Simulation summary

VTe3 (P2_1/m, monoclinic)
functional: optPBE-vdW
magnetization M: 0.15 μB/atom

MnAsSe (P2_1/c, monoclinic), (001) slab, 5.3 Å thick
functional: DFT-PBEsol
magnetization M: 0.55 μB/atom

Co2AgCu (R3m, rhombohedral), (11-20) slab, 3.9 Å thick
functional: HSE12s
remark: doubtful: the run may have ended in a false, metastable or unconverged electronic or spin state
magnetization M: 1.11 μB/atom

Hf5Fe4Cu (P4/mmm), (110) surface, 8.7 Å film
functional: DFT-HSE06
magnetization M: 0.34 μB/atom

MnIr2Ni6 (P-1), (001) surface, 16.2 Å film
functional: DFT-PBEsol
remark: not the ground state
magnetization M: 0.42 μB/atom

MnAlSi (Pnma, orthorhombic), (010) slab, 9.1 Å thick
functional: SCAN+rVV10
remark: doubtful: the run may have ended in a false, metastable or unconverged electronic or spin state
magnetization M: 0.44 μB/atom

CoPt2Ni3 (P3m1, trigonal), (11-20) slab, 5.3 Å thick
functional: DFT-HSE06
magnetization M: 0.96 μB/atom

Fe4CoAl (P4/mmm, tetragonal), (101) slab, 10.7 Å thick
functional: DFT-r2SCAN
magnetization M: 2.08 μB/atom

V2TiMoO8 (Cmm2, orthorhombic), (100) slab, 9.7 Å thick
functional: DFT-HSE06
magnetization M: 0.22 μB/atom

IrCo (I41/amd), (001) surface, 3.7 Å film
functional: DFT-r2SCAN
remark: doubtful
magnetization M: 1.46 μB/atom

AgMnSe2 (P-3m1), (10-10) surface, 6.5 Å film
functional: DFT-HSE06
magnetization M: 1.00 μB/atom

Ni5Ge (C2/m), (100) surface, 14.7 Å film
functional: r2SCAN+rVV10
magnetization M: 0.37 μB/atom

Ba2Fe3CuGa10 (Cm, monoclinic)
functional: MGGAC
magnetization M: 0.39 μB/atom

Co2Pd (P-62m, hexagonal), (10-10) slab, 7.8 Å thick
functional: DFT-HSE06
remark: doubtful: the cells may be in different spin or electronic states, so their differences needn't come from the stated change
magnetization M: 1.42 μB/atom

MnZnGa4O8 (F-43m, cubic)
functional: rSCAN
magnetization M: 0.36 μB/atom

CsMnBiCl6 (P312)
functional: DFT-r2SCAN
magnetization M: 0.56 μB/atom

Cu2MoBr6 (R-3, rhombohedral), ultrathin sheet, thickness 1 layer
functional: HSE06+D3(BJ)
magnetization M: 0.22 μB/atom

corundum-type V2O3 (R-3c), (11-20) surface, 4.8 Å film
functional: r2SCAN+D3(BJ)-ATM
magnetization M: 0.80 μB/atom

Na3CrO4 (I-42m), (100) surface, 5.0 Å film
functional: DFT-r2SCAN
magnetization M: 0.12 μB/atom

Ti4AgZn, (110) thin film, ≈8 Å thick, Ag → Cu substitution at the outermost Ag sites
functional: DFT-HSE06
magnetization M: 0.46 μB/atom

Fe4Co3 (I4/mmm, tetragonal), (001) slab, 9.8 Å thick
functional: optPBE-vdW
magnetization M: 2.37 μB/atom

Cr3CoTe8 (C2/m)
functional: DFT-r2SCAN
magnetization M: 0.66 μB/atom

Sc2Co3Au4 (Fmmm, orthorhombic)
functional: DFT-r2SCAN
magnetization M: 0.44 μB/atom

Ni3Pt5Pd6Al2 (C2, monoclinic)
functional: DFT-PBEsol
remark: doubtful
magnetization M: 0.17 μB/atom